Simulation summary

crystal & symmetry & case & functional & remark & result \\
\hline
Mg$_2$Sc$_3$Ag & #123 & - & HSE & without LO-TO splitting & top zone-centre optical mode 263 cm-1 \\
Be$_2$PN$_3$ & #36 & [001] axis strained uniaxially by +1.5% & GGA-PBEsol & - & mean atomic volume 8 Å³ per atom \\